Computed values

Calculations on monoclinic LaO₇Si₂Y [No. 5] with r2SCAN meta-GGA yield a calculated bandgap energy of 5.3 eV.
Calculations on trigonal HfLi₂N₂ [No. 164] with DFT (PBE) yield a calculated bandgap energy of 1.8 eV.
Calculations on orthorhombic BaN₂O₂Si₂ [No. 36] with HSE06 hybrid DFT yield a calculated bandgap energy of 4.4 eV. As measured, BaN2O2Si2 (phase not stated) has a band gap of 6.6 eV.
With HSE06 hybrid DFT, we obtain for rhombohedral AlF₆Sb [No. 148] a calculated bandgap energy of 6.0 eV.
With r2SCAN meta-GGA, we obtain for hexagonal IrThZn [No. 189] a calculated bandgap energy of 0.0 eV.
Calculations on yttrium hypocarbide electride [No. 166] with r2SCAN+rVV10 yield a calculated bandgap energy of 0.0 eV. Experimentally, Y2C (R-3m) has a band gap of 0 eV (metallic, no gap).
Calculations on orthorhombic Be₃MnN₄ [No. 31] with DFT (PBE) yield a calculated bandgap energy of 0.0 eV.
Calculations on orthorhombic Hf₂Se₄Sr [No. 63] with HSE06 hybrid DFT yield a calculated bandgap energy of 0.0 eV.